Computed values

With r2SCAN+rVV10, we obtain for a top Cr atom (originally bonded to 5 F) on fivefold site of CrF₃(011̄2) (lateral cell area of 1.27 nm²) a Bader partial charge on the chromium atom of 2.08 e and a minimum Cr-surface bond length of 1.84 Å.